WC predicts that MoRh (P21/m) has a density of states within about 0.2 eV of the Fermi level of 0.782 states/eV per atom and a mean Fermi velocity of 5.020 10⁵ m/s.

LDA predicts that NiAg2Sn2 (P-6m2) (using the NiCu2Sn2 cell parameters) has a density of states within about 0.2 eV of the Fermi level of 0.259 states/eV per atom.

PBEsol+SOC gives BaNi2P2 (I4/mmm) a density of states within about 0.2 eV of the Fermi level of 0.729 states/eV per atom.

r²SCAN gives CaZn2Ge2 (C2/m) a density of states within about 0.2 eV of the Fermi level of 0.118 states/eV per atom and a resistivity times mean free path, ρλ (mean over directions) of 90.35 10⁻¹⁶ Ω m².

PBEsol gives CdI2-type nickel ditelluride a density of states within about 0.2 eV of the Fermi level of 0.528 states/eV per atom, a mean Fermi velocity of 6.025 10⁵ m/s, a Drude plasma energy (along c) of 5.150 eV, a resistivity times mean free path, ρλ (mean over directions) of 12.57 10⁻¹⁶ Ω m², a resistivity times mean free path, ρλ (in the basal plane) of 12.49 10⁻¹⁶ Ω m² and a resistivity times mean free path, ρλ (along c) of 12.73 10⁻¹⁶ Ω m².

AM05 gives TiRhAl2 (P4mm) (using the TiAgAl2 cell parameters) a density of states within about 0.2 eV of the Fermi level of 0.796 states/eV per atom and a mean Fermi velocity of 2.487 10⁵ m/s.

HSE06 gives divanadium trisulfide (V2S3) (R-3c) (at 4 GPa) a density of states within about 0.2 eV of the Fermi level of 0.192 states/eV per atom.

WC predicts that RhPtAl2 (P4/mmm) has a density of states within about 0.2 eV of the Fermi level of 0.258 states/eV per atom and a mean Fermi velocity of 8.670 10⁵ m/s.

PBEsol gives NbSi4C5 (P3m1) a density of states within about 0.2 eV of the Fermi level of 0.342 states/eV per atom.

PBEsol gives Lu2N (R-3m) a density of states within about 0.2 eV of the Fermi level of 0.598 states/eV per atom, a mean Fermi velocity of 3.822 10⁵ m/s, a shear modulus (Hill average) of 53.82 GPa, a Young's modulus (Hill average) of 136.8 GPa, an elastic constant C11 of 218.2 GPa and an elastic constant C12 of 60.88 GPa.

HSE12 predicts that Hf2ZrVN4 (P3m1) (using the Hf2ZrTaN4 cell parameters) has a density of states within about 0.2 eV of the Fermi level of 0.297 states/eV per atom.

rev-vdW-DF2 gives MgTaRu2 (Fm-3m) a density of states within about 0.2 eV of the Fermi level of 0.749 states/eV per atom and a mean Fermi velocity of 4.082 10⁵ m/s.

r2SCAN+SOC gives BaPdCdGa (R3m) (+1% uniaxial strain along [0001]) a density of states within about 0.2 eV of the Fermi level of 0.570 states/eV per atom, a mean Fermi velocity of 5.137 10⁵ m/s, an energy relative to the unstrained cell of 0.253 meV/atom and a uniaxial stress, positive in tension of 0.370 GPa.

SOGGA gives Ru2CoAl4 (R-3m) (+2% uniaxial strain along [11-20], other dimensions held) a density of states within about 0.2 eV of the Fermi level of 0.524 states/eV per atom, an energy relative to the unstrained cell of 4.608 meV/atom and a uniaxial stress, positive in tension of 5.367 GPa.

LDA gives ZrGe (Cm) (at 3 GPa) a density of states within about 0.2 eV of the Fermi level of 0.519 states/eV per atom.

PBEsol+SOC predicts that MnRh2Al3 (P4/mmm) has a density of states within about 0.2 eV of the Fermi level of 0.354 states/eV per atom, a largest spin moment on one atom of 2.275 μB and a largest orbital moment on one atom, in size of 0.036 μB.

optB86b-vdW gives Hf3V2CN4 (P3m1) a density of states within about 0.2 eV of the Fermi level of 0.640 states/eV per atom, a spin polarisation near the Fermi level of -9.85 % and a largest spin moment on one atom of 0.269 μB.

optB88-vdW predicts that TiSn2Se6 (C2/m) has a density of states within about 0.2 eV of the Fermi level of 0.240 states/eV per atom.

HSE12s gives TaNbAsP (Pmm2) (under biaxial strain of -2% in the (001) plane) a density of states within about 0.2 eV of the Fermi level of 0.104 states/eV per atom, an energy relative to the unstrained cell of 16.69 meV/atom and a mean in-plane stress, positive in tension of -8.145 GPa.

HSE06 predicts that ScGaAl (Pmma) has a density of states within about 0.2 eV of the Fermi level of 0.311 states/eV per atom.

r2SCAN+rVV10 gives PdPtNi2GeSi (P4mm) (uniaxially strained by -2.4% along [110], zero transverse strain) a density of states within about 0.2 eV of the Fermi level of 0.162 states/eV per atom, an energy relative to the unstrained cell of 8.121 meV/atom and a uniaxial stress, positive in tension of -8.805 GPa.

GAM predicts that HfZr2VN4 (Pmmm) (on the lattice of HfZr2NbN4) has a density of states within about 0.2 eV of the Fermi level of 0.357 states/eV per atom, a spin polarisation near the Fermi level of 16.45 % and a largest spin moment on one atom of 1.988 μB.

PBEsol+SOC predicts that PdAuIn2 (P4/mmm) (at 10 GPa) has a density of states within about 0.2 eV of the Fermi level of 0.248 states/eV per atom and a mean Fermi velocity of 10.85 10⁵ m/s.

TM gives Pb2Si3C4Ge (I-4m2) (using the Sn2Si3C4Ge cell parameters) a density of states within about 0.2 eV of the Fermi level of 0.151 states/eV per atom.

r²SCAN gives SrCaPt2Ge6 (Amm2) (on the lattice of BaSrPt2Ge6) a density of states within about 0.2 eV of the Fermi level of 0.315 states/eV per atom.

r²SCAN gives Ti5W (P4/mmm) a density of states within about 0.2 eV of the Fermi level of 1.826 states/eV per atom, a Drude plasma energy (mean over directions) of 5.129 eV, a Drude plasma energy (in the basal plane) of 5.787 eV, a Drude plasma energy (along c) of 3.457 eV, a resistivity times mean free path, ρλ (mean over directions) of 5.789 10⁻¹⁶ Ω m² and a resistivity times mean free path, ρλ (in the basal plane) of 4.535 10⁻¹⁶ Ω m².

r²SCAN predicts that dimanganese boride (Mn2B) (I4/mcm) (at 8 GPa) has a density of states within about 0.2 eV of the Fermi level of 0.741 states/eV per atom.

WC predicts that HfTiMnNi (P4mm) has a density of states within about 0.2 eV of the Fermi level of 0.760 states/eV per atom and a mean Fermi velocity of 3.209 10⁵ m/s.

HSE06 predicts that Mg3Rh2CuIn3 (P-62m) has a density of states within about 0.2 eV of the Fermi level of 0.331 states/eV per atom.

LDA gives Ba4PtP (P2/m) (under biaxial strain of +1% in the (010) plane) a density of states within about 0.2 eV of the Fermi level of 0.701 states/eV per atom.

r²SCAN predicts that ZrNb2Mo (P4/mmm) has a density of states within about 0.2 eV of the Fermi level of 1.161 states/eV per atom, a mean Fermi velocity of 4.332 10⁵ m/s, a Drude plasma energy (mean over directions) of 6.069 eV, a Drude plasma energy (in the basal plane) of 6.332 eV, a Drude plasma energy (along c) of 5.504 eV and a resistivity times mean free path, ρλ (mean over directions) of 7.100 10⁻¹⁶ Ω m².

HSE06 gives Pt3CuAl2 (P3m1) a density of states within about 0.2 eV of the Fermi level of 0.346 states/eV per atom, a shear modulus (Hill average) of 48.28 GPa, a Young's modulus (Hill average) of 132.2 GPa, an elastic constant C11 of 236.2 GPa, an elastic constant C12 of 131.0 GPa and an elastic constant C13 of 122.1 GPa.